Task: estimate the r2SCAN result for ScIrAs in P-62m.
Answer: K0 176 GPa

Q: What does the Bethe-Salpeter equation (on r2SCAN's bands) give for Ta2P4O15 in P21 (gap: HSE06)?
A: The Bethe-Salpeter binding energy Eb of the first singlet exciton is 2.670 eV, the energy separation from S1 to the first bright excitonic state is 1754 meV, the offset above S1 of the lowest singlet exciton that is not optically dark is 1344 meV, the total oscillator strength of the lowest bright exciton is 0.11 per nm³, the oscillator strength of the first bright exciton along its strongest polarization direction is 0.3 per nm³ and the E(S1) − E(T1) is 179.1 meV.

Q: What does DD-r2SCANH with spin-orbit coupling give for Sr3Ga4O9 in P-1?
A: The computed band-gap energy is 6.3 eV.

Task: estimate the r2SCAN, Reuss's bound at 300 K result for pyroxene CaZnGe2O6.
Answer: bulk modulus (Reuss bound) at 300 K calculated with r²SCAN 98.1 GPa

Q: What does r2SCAN+U give for Mg4VO5 in C2/m?
A: The K0 is 170 GPa.

Q: What does r2SCAN give for BeCdGe2As4 (100) in I-4?
A: The r2SCAN molecular adsorption energy of H2 is -0.05 eV.

Task: estimate the r2SCAN+rVV10, with faces that a learned potential relaxed and DFT didn't result for Rb2Se5 in P212121.
Answer: nanoparticle formation energy ΔEf at a size of 5 nm, using slab models relaxed only with a machine-learned interatomic potential -0.649 eV atom⁻¹

Q: What does r2SCAN+U, with Gd³⁺ and U = 5 eV give for GdScO3 in Pnma (U: 5, valence: 3)?
A: The position of the highest occupied 4f level (r2SCAN+U) is -4.9 eV and the lowest-lying empty 4f level position calculated with r2SCAN + Hubbard U is 7.0 eV.

Q: What does derived from a search for surface states (r2SCAN) give for MgGa2GeN4 in I-42m?
A: The semilocal Eg(surface)/Eg(bulk) is 80 %.

Task: estimate the HSE06 result for Be2Ge2AsP3 in C2.
Answer: p-type Fermi surface complexity factor calculated with the HSE06 hybrid functional 1.3, HSE06 hole effective mass along the lightest direction 0.23 m0, mh* in the heaviest direction (HSE06) 0.83 m0, smallest HSE06 direct gap between the top two valence bands near the band edge 0.04 eV, assured HSE06 complexity factor for holes 1.3 and assured m*_DOS,h (HSE06) 0.43 m0

Task: estimate the PBEsol result for PtGe2 (101) in Pnnm.
Answer: γ_surf 1.0 J/m^2

Q: What does r2SCAN give for PrBi7Sn6O24 (001) in P1?
A: The γ_surf is 0.8 J/m^2.

Task: estimate the r2SCAN+rVV10 result for ordered Hg0.5Cd0.5S (001) in P-4m2.
Answer: γ_surf 0.3 J/m^2

Q: What does r2SCAN give for FePd2Pt2 in C2/m?
A: The G is 67 GPa and the E is 182 GPa.

Task: estimate the r2SCAN result for Ca2MgWO6 in P21/c.
Answer: density 5.52 g/cm3, E_hull (compound itself excluded from the hull) -22 meV per atom and E_coh per atom 6.10 eV atom⁻¹

Task: estimate the r2SCAN result for Nb4NiGa (211) in P4/mcc (remark: on (211), with the saddle 0.37 eV below the gas).
Answer: dissociative adsorption barrier of gas-phase H2 (r2SCAN) 0 eV

Q: What does r2SCAN give for Tm7Ta8AuC16 in P-1?
A: The mean atomic volume is 13 Å3/atom.

Q: What does HSE06 give for BeZnSi2As4 in I-42m?
A: The net magnetic moment μ is 0.0 μ_B/atom.

Task: estimate the r2SCAN+rVV10 result for V(O) (q = 0) in CoNbO4 in C2/m.
Answer: total magnetic moment change ΔM upon vacancy formation 0.00 Bohr magnetons

Task: estimate the r2SCAN result for U3Ge (211) in Pm-3m.
Answer: γ_surf 1.6 J/m^2

Task: estimate the G0W0@r2SCAN (with r2SCAN's spin-orbit coupling added) result for WZ GaAs.
Answer: computed direct QP gap (G₀W₀+SOC) 1.35 eV and computed Eg,dir − Eg (G0W0+SOC) 0.00 eV

Task: estimate the HSE06 result for Si2S in Cmcm.
Answer: computed band-gap energy 0.7 eV

Task: estimate the RPBE result for CuGeAsTe (0001) in R3m (remark: on the As side of (0001), nearest to As).
Answer: dissociative chemisorption energy of CO2 with fragments on neighbouring sites at the RPBE level 2.04 eV

Q: What does r2SCAN give for Pt9Ag17Al in R3m?
A: The G is 46 GPa and the E is 125 GPa.